First-principles data

## Fe1 Nb2 S6, neutral sulfur vacancy defect (VS) (site 2 of 3) in a sheet, vs. pure elements, 27 atoms/cell
SevenNet-0 (machine-learned potential) results
remark: doubtful: it relaxed to a cell whose proportions differ from the given one's by over 8%
energy of formation: 1.2 eV

## Ge1 La2 O9 Zr2 (space group C2/m, #12), neutral zirconium on the lanthanum site (ZrLa) (14-fold site), vs. pure elements, 28 atoms/cell
GGA-PBEsol results
energy of formation: 2.9 eV

## Al4 In1 Sr2 Zn3 (space group P-4m2, #115), neutral indium on the aluminum site (InAl) (site 2 of 3), vs. pure elements, 30 atoms/cell
HSE results
remark: doubtful: it includes the strain energy of another functional's geometry
energy of formation: -0.1 eV

## LaAg5 (space group F-43m), neutral La vacancy, 24-atom cell, La-rich
OFR2 results
remark: doubtful: it includes the strain energy of another functional's geometry
energy of formation: 3.3 eV

## Al1 B1 Ga2 P4 (space group P3m1, #156), neutral gallium vacancy defect (VGa) (site 1 of 2), vs. pure elements, 32 atoms/cell
r2SCAN+rVV10 results
remark: doubtful
energy of formation: 3.9 eV

## Zr2Ti3C5 (space group R-3m), neutral C vacancy (site 3 of 3), 40-atom cell, from the pure elements
SevenNet-0 (machine-learned potential) results
energy of formation: 0.7 eV

## C2 Hf1 N2 Ti3 (space group P4/mmm, #123), neutral carbon on the nitrogen site (CN) (next to 6 Ti), vs. pure elements, 32 atoms/cell
GGA-PBEsol results
energy of formation: 1.9 eV

## Al3 Au1 Ca3 Ge2 (space group P31m, #157), neutral boron interstitial defect (B_i), vs. pure elements, 27 atoms/cell
HSE results
remark: doubtful: it includes the strain energy of another functional's geometry
energy of formation: 2.3 eV